Simulation summary

| crystal | symmetry | functional | Reuss-averaged bulk modulus at 300 K (PBEsol) [GPa] | measured |
|---|---|---|---|---|
| tetragonal MgThHo2As4 | P4/mmm | PBEsol, Reuss's bound at 300 K | 80 | - |
| monoclinic LaB2C4 | Cc | PBEsol, Reuss's bound at 300 K | 131.6 | - |
| Ca3Zn4Ga7 | Immm | PBEsol, Reuss's bound at 300 K | 55.7 | - |
| cubic BiHgNa | F-43m | PBEsol, Reuss's bound at 300 K | 33 | - |
| tetragonal lutetium tetraboride | P4/mbm | PBEsol, Reuss's bound at 300 K | 178.7 | - |
| PrIr2B2 | Fddd | PBEsol, Reuss's bound at 300 K | 198 | - |
| orthorhombic SnNb3H | Ama2 | PBEsol, Reuss's bound at 300 K | 172 | - |
| tetragonal Cu2ScSi2 | I4/mmm | PBEsol, Reuss's bound at 300 K | 126 | - |
| skutterudite iridium triphosphide | - | PBEsol, Reuss's bound at 300 K | 181.2 | - |
| rhombohedral Y2PaC2H3 | R-3m | PBEsol, Reuss's bound at 300 K | 134 | - |
| orthorhombic Ni2SrP4 | Fddd | PBEsol, Reuss's bound at 300 K | 107.2 | - |
| hexagonal AlCuYb | P-62m | PBEsol, Reuss's bound at 300 K | 71 | - |
| orthorhombic Ni2Fe3B4 | Immm | PBEsol, Reuss's bound at 300 K | 226.1 | - |
| hexagonal ZrHf | P-6m2 | PBEsol, Reuss's bound at 300 K | 104 | - |
| tetragonal Ta4HoC5 | I4/m | PBEsol, Reuss's bound at 300 K | 288 | - |
| Na2BaHgSb2 | P3m1 | PBEsol, Reuss's bound at 300 K | 29 | - |
| orthorhombic barium monosilicide | Cmcm | PBEsol, Reuss's bound at 300 K | 33.4 | - |
| BaPd2P4 | I4/mmm | PBEsol, Reuss's bound at 300 K | 97.9 | - |
| orthorhombic Zn2Ho | Imma | PBEsol, Reuss's bound at 300 K | 73 | - |
| monoclinic Zn3Cd12Hg2La2 | C2/m | PBEsol, Reuss's bound at 300 K | 64 | - |
| orthorhombic OsMo2B2 | Pnnm | PBEsol, Reuss's bound at 300 K | 330.9 | - |
| rock-salt magnesium sulfide | Fm-3m | PBEsol, Reuss's bound at 300 K | 74 | bulk modulus 78.9 GPa |
| Cu6P2Se | I4/mmm | PBEsol, Reuss's bound at 300 K | 110.9 | - |
| hexagonal SrBa3 | P63/mmc | PBEsol, Reuss's bound at 300 K | 8.9 | - |
| tetragonal Ir5Mg2B2As | P4/mbm | PBEsol, Reuss's bound at 300 K | 221.3 | - |
| hexagonal V12P7 | P-6 | PBEsol, Reuss's bound at 300 K | 210.8 | - |
| hexagonal Nb2Zr3Si3B | P63/mcm | PBEsol, Reuss's bound at 300 K | 172.9 | - |
| cubic ScLa3O | Pm-3m | PBEsol, Reuss's bound at 300 K | 59 | - |
| cubic Bi6NdBa | Fm-3m | PBEsol, Reuss's bound at 300 K | 49 | - |
| tetragonal RuNdSi3 | I4mm | PBEsol, Reuss's bound at 300 K | 125 | - |
| cubic AlZn7 | Fm-3m | PBEsol, Reuss's bound at 300 K | 77 | - |
| anatase (titanium dioxide) | - | PBEsol, Reuss's bound at 300 K | 176 | bulk modulus 179 GPa (anatase, isothermal, high-pressure compression) |